Computed values

With PBEsol, we obtain for Li3In2CoO6 (C2/m) a formation energy of -1.69 eV per atom.
Calculations on Au5CuSn6 (P-3m1) with PET-OMAD-S (machine-learned potential) yield a formation energy of -0.19 eV per atom.
Calculations on FeNi2 (I4/mmm) with PBEsol yield a formation energy of -0.04 eV per atom.
With LDA, we obtain for CdHgZn2P2BrCl (Cm) (remark: doubtful: it includes the strain energy of another functional's geometry) a formation energy of -0.44 eV per atom.
With PBE, we obtain for WMoTe4 (Cm) (remark: doubtful: it includes the strain energy of another functional's geometry) a formation energy of -0.12 eV per atom.
With PBEsol, we obtain for Mg3CdHg5Zn3S12 (P31m) a formation energy of -0.65 eV per atom.
With SCAN, we obtain for RbAuI3 (C2/m) (remark: doubtful: it includes the strain energy of another functional's geometry) a formation energy of -0.94 eV per atom.
With PET-MAD-S 1.6 (machine-learned potential), we obtain for Hf2Zr2N3 (R3m) a formation energy of -1.65 eV per atom.
Calculations on PtNiGe2 (Pmc21) with PBE yield a formation energy of -0.39 eV per atom.
With PBE, we obtain for a two-dimensional crystal of TaRhTe3S a formation energy of -0.53 eV per atom.
With LDA, we obtain for a two-dimensional crystal of HfZrTiS6 (R3) (1 ML) (remark: doubtful: it includes the strain energy of another functional's geometry) a formation energy of -1.65 eV per atom.
Calculations on KLaSi2O6 (Pmn21) with PBEsol yield a formation energy of -2.61 eV per atom.
With r2SCAN, we obtain for LiWO3 (R-3c) a formation energy of -2.27 eV per atom.
Calculations on SnGeSb4Te5S3 (Cm) with SevenNet-0 (machine-learned potential) (remark: doubtful: it includes the strain energy of another functional's geometry) yield a formation energy of -0.17 eV per atom.
Calculations on Ga3B3As5N (P31m) with LDA (remark: doubtful: it includes the strain energy of another functional's geometry) yield a formation energy of -0.10 eV per atom.
With PET-OMat-S (machine-learned potential), we obtain for a two-dimensional crystal of Zr2Ti2Te7Se a formation energy of -0.84 eV per atom.
With MACE-MPA-0+D3(BJ) (machine-learned potential), we obtain for Mg5CdO6 (C2/m) a formation energy of -2.63 eV per atom.
Calculations on FeGe2TaO6 (Fm-3m) with PBE yield a formation energy of -1.43 eV per atom.
With PBE+D3(BJ), we obtain for a two-dimensional crystal of Bi2Sb2SeTe5 (C2/m) (1 ML) a formation energy of -0.12 eV per atom.
Calculations on PtCuAl4 (I422) with SevenNet-0 (machine-learned potential) yield a formation energy of -0.52 eV per atom.
Calculations on Zr2AlAsTe2 (P-4m2) with PBE+D3(BJ) yield a formation energy of -0.90 eV per atom.
With PET-OMat-S (machine-learned potential), we obtain for aluminum sulfide (R-3c) a formation energy of -1.02 eV per atom. When Al2S3 (P61) is measured, the formation enthalpy is -172.9 kcal/mol (298 K, combustion microbomb calorimetry).
Calculations on a two-dimensional crystal of Y4C4IBr3 with PBE yield a formation energy of -1.14 eV per atom.
Calculations on NaBiTe2 (R3m) with LDA (remark: doubtful: it includes the strain energy of another functional's geometry) yield a formation energy of -0.29 eV per atom.